First-principles data

GaSb (gallium antimonide), neutral vacancy on the gallium sublattice, under gallium-rich conditions by r2SCAN+rVV10 => energy of formation 2.01 eV
Zr2Co2In in P4/mbm, neutral In vacancy, In-rich by r2SCAN meta-GGA (remark: ends as Co on In's site beside a vacancy of Co) => energy of formation 2.50 eV
orthorhombic ScNiP in Pnma, neutral vacancy on the phosphorus sublattice, under phosphorus-rich conditions by r2SCAN meta-GGA => energy of formation 4.33 eV
monoclinic SrAg3As2 in C2/m, neutral vacancy on the strontium sublattice, under strontium-rich conditions by r2SCAN meta-GGA => energy of formation 3.57 eV
monoclinic Y3RuSi3 in C2/m, neutral vacancy on the silicon sublattice, 4i site at (0.39, 0, 0.93), Si-rich conditions by r2SCAN meta-GGA => energy of formation 2.61 eV
monoclinic Ba2Cu5F14 in C2/c, neutral vacancy on the copper sublattice, 8f (0.04, 0.36, 0.64), under copper-rich growth conditions by r2SCAN meta-GGA => energy of formation 3.03 eV
rhombohedral AgNO3 (silver nitrate) in R3c, neutral vacancy on the silver sublattice, under silver-rich conditions by r2SCAN meta-GGA => energy of formation 1.02 eV
orthorhombic LaFeSi2 in Cmcm, neutral vacancy on the silicon sublattice, 4c site (0, 0.46, 0.25), under Si-rich conditions by r2SCAN meta-GGA => energy of formation 0.83 eV
cadmium germanium phosphide chalcopyrite, neutral vacancy on the phosphorus sublattice, under phosphorus-rich conditions by r2SCAN meta-GGA => energy of formation 2.10 eV
rhombohedral Gd3YO6 in R-3, neutral vacancy on the yttrium sublattice, 3a position, fractional coordinates 0, 0, 0, yttrium-rich environment by r2SCAN meta-GGA => energy of formation 13.57 eV
cubic Y3Ga5O12 (yttrium gallium garnet) in Ia-3d, neutral vacancy on the gallium sublattice, 24d site (0.38, 0, 0.25), Ga-rich conditions by r2SCAN meta-GGA => energy of formation 8.93 eV
D8₈ Mn5Si3, neutral vacancy on the manganese sublattice, 4d position, fractional coordinates 1/3, 2/3, 0, manganese-rich environment by r2SCAN meta-GGA => energy of formation 1.53 eV
L12 CrPt3, neutral vacancy on the chromium sublattice, under chromium-rich conditions by r2SCAN meta-GGA => energy of formation 1.83 eV
tetragonal Mg2Co2AgZn5 in P4/mbm, neutral vacancy on the cobalt sublattice, under cobalt-rich conditions by r2SCAN meta-GGA => energy of formation -0.27 eV
triclinic Bi3SbO7 in P-1, neutral vacancy on the oxygen sublattice, 2i site at (0.27, 0.05, 0.94), O-rich conditions by r2SCAN meta-GGA => energy of formation 2.97 eV
monoclinic Sr9Cu2Zn4O14 in C2/m, neutral vacancy on the strontium sublattice, 4i site at (0.19, 0, 0.07), Sr-rich conditions by r2SCAN meta-GGA => energy of formation 6.51 eV